Compound & Space group & Case & Functional & Remark & Result \\
\hline
La$_9$Gd$_3$OCl$_{34}$ & Pm & - & r²SCAN+U ΔSCF, scaled to measurement & - & estimated position of the lowest-energy 4f–5d absorption of trivalent cerium 3.59 eV \\
RhCu$_{12}$Ga$_3$ & P4/mmm & - & r2SCAN meta-GGA & - & mass per unit volume 9.22 g/cc; energy relative to competing phases 23 meV atom⁻¹; E$_{coh}$ per atom 3.92 eV per atom; DOS(E$_F$) 0.30 per eV per atom \\
Na$_3$Bi$_3$Se$_4$S$_2$ & P$\bar{3}$m1 & - & DD-r²SCANH with spin-orbit coupling & - & energy by which the lowest direct gap exceeds the band gap with the DD-r2SCANH functional 0.15 eV \\
CaC2-type barium dioxide & - & - & TASK & - & calculated TASK lowest direct band gap minus fundamental band gap 0.00 eV \\
Y$_2$Ni$_{17}$ & P6$_3$/mmc & - & r2SCAN meta-GGA & - & atomic volume 12.2 Å^3/atom \\
NaZr2S3 & P-3m1 & (01-12) surface & r2SCAN meta-GGA & - & WF 3.12 eV \\
Ta$_3$AuAl$_2$C & Fd$\bar{3}$m & - & r2SCAN meta-GGA & - & mass per unit volume 12.91 g/cc; energy relative to competing phases -18 meV atom⁻¹; E$_{coh}$ per atom 6.57 eV per atom; DOS(E$_F$) 0.32 per eV per atom \\
magnesium germanium nitride (MgGeN$_2$) & I$\bar{4}$2d & - & derived from a search for surface states (r²SCAN+rVV10) & may differ on a face or cut of like energy & surface-to-bulk band gap ratio (semilocal DFT) 76 % \\
Pd$_3$Cu$_3$Zn$_2$Al$_4$ & P$\bar{3}$m1 & (0001) slab & r2SCAN meta-GGA & - & surface energy per unit area 1.48 J/m^2 \\
copper dinitrate (Cu(NO$_3$)$_2$) & Fdd2 & (010) slab & r²SCAN+U+rVV10 & - & surface energy per unit area 0.16 J/m^2 \\
Zn2TlSb2 & I4cm & - & r²SCAN+rVV10 & - & mass per unit volume 7.45 g/cc; energy relative to competing phases 40 meV atom⁻¹; E$_{coh}$ per atom 2.28 eV per atom; DOS(E$_F$) 0.50 per eV per atom \\
NaBa$_4$Lu$_3$H$_6$O$_6$ & P2$_1$/c & - & a fit to the RPA's screening (on r²SCAN's bands) & - & reciprocal screening length 1.29 Å⁻¹ \\